Simulation summary

Within GGA-PBE, Zn substituting for Al in AlN [F-43m] (3.7% Zn) is found to have a theoretical largest energy gap near the Fermi level of 2.989 eV and a theoretical E$_{LUMO}$ − E$_{HOMO}$ of 0.000 eV. Measurements on undoped AlN (zincblende, F-43m) find a band gap of 5.34 eV. Within GGA-PBE, a (110)-oriented surface of AgSe [F-43m] (8.3-Å-thick slab) is found to have a density of states within about 0.2 eV of the Fermi energy of 0.897 states/eV per atom. Within MS2, a (11-20)-oriented surface of Pb$_5$S$_4$Se [R-3m] (6.3-Å-thick slab) is found to have an E$_{vac}$ − E$_F$ of 4.25 eV. The neutral Vac$_{N}$ defect in HfN [P6$_3$/mmc] (36-site supercell, μ_N at the N-rich limit) was studied in GGA-PBEsol (remark: doubtful), where its formation energy equals 3.83 eV. Within PBE+D3(BJ), a sheet of Bi2Sb2Te5Se [Cm] (2 layers) is found to have a cleaving energy of 0.45 J m-2. A (110)-oriented surface of TiWSi$_4$ [F222] (6.1-Å-thick slab) was studied in vdW-DF2, where its density of states within about 0.2 eV of the Fermi energy equals 0.632 states/eV per atom. Within r²SCAN, the (11-20) surface of ScGaN2 [P3m1] (6.7 Å film) is found to have a surface energy γ of 1.49 J m-2. LiB$_4$Ge [Pmmm] was studied in PBE+D3, where its density of states within about 0.4 eV of the Fermi energy equals 0.261 states/eV per atom.